amorphous HfO2 on amorphous InGaZn4O7, O atom (bonded to 2 Zn at 2.02 to 2.04 Å and 2 Hf at 2.11 to 2.20 Å; 0.6 Å into the amorphous InGaZn4O7 from the interface) in a stack; HSE06 ΔSCF (remark: atoms' shifts narrowly missed their lab check; one small model of the interface); core-level O 1s binding-energy shift (relative to the mean line inside the amorphous InGaZn4O7) -0.13 eV
bixbyite In2O3 in Ia-3, cubic, Si_In–O_i pair, charge +1, on the In site with 6 O at 2.13 to 2.23 Å, atom: O with 1 O at 1.48 Å and 1 Si at 1.73 Å, part of the defect; r2SCAN ΔSCF (remark: such values missed their lab check); core-level O 1s binding-energy shift (relative to the perfect crystal) 2.81 eV; initial-state part of the O 1s shift (relative to the perfect crystal) 2.15 eV; final-state (screening) part of the O 1s shift (relative to the perfect crystal) 0.66 eV
amorphous indium gallium zinc oxide with an atomic ratio of In:Ga:Zn = 10:1:1, O atom (neighbours Zn at 1.96 Å (which has 5 O), In at 2.11 Å (6 O), In at 2.13 Å (3 O); 3.06 Å from the defect) at an O vacancy holding one H (charge -1; as H on metal; the missing O was bonded to 3 In and 1 Zn; nearest metals In at 1.7 Å, In at 2.0 Å, In at 2.3 Å, In at 3.5 Å and In at 3.9 Å); HSE06 ΔSCF on r2SCAN geometries (remark: not checked against measurements; a learned potential made the glass; it may ionize in a larger cell; metals trap two of the electrons, and in HSE06 such forms are almost never as stable as charge +1; without the cell's charged background, about 0.2 eV higher per unit of positive charge); core-level O 1s binding-energy shift (relative to its element's mean in the defect-free film) -0.39 eV
corundum (Al2O3), Tc_Al center, charge -2, atom: O with 3 Al at 1.77 to 1.89 Å and 1 Tc at 2.15 Å, 2.1 Å from the defect; PBEsol ΔSCF on r2SCAN geometries (remark: such values missed their lab check); core-level O 1s binding-energy shift (relative to the perfect crystal) -1.55 eV
non-crystalline Al2O3 layer over a non-crystalline InGaZnO4 underlayer, O atom (bonded to 3 Al at 1.83 to 1.89 Å; 2.7 Å from the defect's centre; 1.3 Å into the amorphous Al2O3 from the interface) at Sn on Ga's site with added H (charge +2; 0.5 Å into the amorphous InGaZnO4 from the interface) in a stack; r2SCAN ΔSCF on HSE06 geometries (remark: atoms' shifts narrowly missed their lab check; one small model of the interface; includes a wider rearrangement of the stack; atoms move off their sites); core-level O 1s binding-energy shift (relative to the same atom without the defect) -0.66 eV
amorphous InGaZnO4 (cooled at 270 K/ps), O atom (of a hydroxyl; neighbours Ga at 2.02 Å (which has 5 O), Zn at 2.07 Å (5 O), In at 2.23 Å (5 O); H at 0.974 Å; 0.97 Å from the defect) at interstitial H (charge +1; as a hydroxyl; nearest metals Zn at 2.6 Å, Ga at 2.7 Å, In at 2.7 Å, Zn at 2.7 Å and Zn at 2.8 Å); HSE06 ΔSCF on r2SCAN geometries (remark: a learned potential made the glass; without the cell's charged background, about 0.2 eV higher per unit of positive charge); core-level O 1s binding-energy shift (relative to its element's mean in the defect-free film) 1.64 eV
amorphous indium gallium zinc oxide with an atomic ratio of In:Ga:Zn = 1:3:2, O atom (neighbours Ga at 1.88 Å (which has 5 O), In at 2.10 Å (5 O), In at 2.18 Å (6 O)), quenched structure 3, no defects; LAK ΔSCF on r2SCAN geometries (remark: not checked against measurements; a learned potential made the glass); core-level O 1s binding-energy shift (relative to its element's mean in the defect-free film) -0.13 eV
alpha-quartz SiO2 in P3221, Hf on Si's site next to interstitial O, charge -2, atom: O with 1 Si at 1.70 Å and 1 Hf at 2.01 Å, part of the defect; HSE06 ΔSCF on r2SCAN geometries (remark: such values missed their lab check); core-level O 1s binding-energy shift (relative to the perfect crystal) -4.42 eV